First-principles data

formula, case, functional, remark, E_saddle w.r.t. isolated dangling bond (q = 0) + H2(g) + hole at the GaAs VB edge [eV], "product-state energy referenced to the neutral dangling bond alone, gaseous H2 and a hole at the valence band edge of GaAs [eV]"
Ga dangling bond (two As and one O neighbours) near the interface of Al2O3 on Ga-terminated GaAs(001), "0.5 Å into the GaAs from interface 2, the lower cation-terminated (001) face of GaAs against Al2O3, total charge +1, reaction: Ga-H + H in a bond of the channel → bare Ga + H2", DFT (r2SCAN), one path at one site in one model; the bonds that change differ from those named; not checked against measurements, 0.64, -0.46
"unsaturated bond on a Ga atom bonded to three As atoms, close to the interface of HfO2 on GaAs(110)", "1.0 Å into the GaAs from interface 2, the lower (110) face of GaAs against HfO2, total charge +1, reaction: Ga-H + H on an anion → bare Ga + H2", HISS, one path at one site in one model; not checked against measurements, -0.62, -1.17